First-principles data

At the HSE06 + SOC level, Sr2SnTe2S2 (P2_1/m, No. 11) shows a undoped Seebeck coefficient (600 K) of -287 μV/K and a undoped Seebeck coefficient (900 K) of -253 μV/K. According to r2SCAN + SOC, Zr3Ni2Pd2Sb4 (Pm) (remark: The undoped crystal's own electrons and holes change the coefficient by 10 μV/K or more up to 10²¹ per cm³ at 300 K, up to 10²¹ at 600 K and up to 10²¹ at 900 K, and the second set's often at heavier doping and lower temperature too. Those values, of which some even have their sign reversed, hang on the overlap, and on giving electrons and holes the same relaxation time. HSE06 gives these bands no gap) has a undoped Seebeck coefficient (best conducting, 300 K) of 7 μV/K, a undoped Seebeck coefficient (best conducting, 600 K) of 13 μV/K, a undoped Seebeck coefficient (best conducting, 900 K) of 13 μV/K, a undoped Seebeck coefficient (second, 300 K) of -41 μV/K, a undoped Seebeck coefficient (second, 600 K) of -63 μV/K and a undoped Seebeck coefficient (second, 900 K) of -77 μV/K.